First-principles data

According to GGA-PBEsol, the band of the torsion of OH bonded to Si (one mode per cell) at the reacting site after the step O-SiH3* + H2O → O-SiH2(OH)* + H2 (earlier: SiH3(NiPr2) binds at O-H and loses NiPr2 as HNiPr2) on (101)-oriented alpha-cristobalite SiO2 with 4.9 Q3 Si-OH surface sites per nm² (1.6 nm² supercell) (remark: such values missed their lab check in r2SCAN+rVV10; the product may have lower forms; less sure, as it couples to atoms that were held) has a harmonic vibrational wavenumber ν̃ of 642 cm-1.
According to GGA-PBEsol, the band of the Si-Cl stretch of Cl bonded to Si (one mode per cell) at the reacting site after the step SiH2Cl2(g) → SiH2Cl* + Cl* (at neighbouring atoms of two dimers in one row (bare Ge and bare Ge)) on otherwise H-covered Si(001)-2×1 (2.4 nm² cell) (remark: the product may have lower forms) has a harmonic vibrational wavenumber ν̃ of 539 cm-1.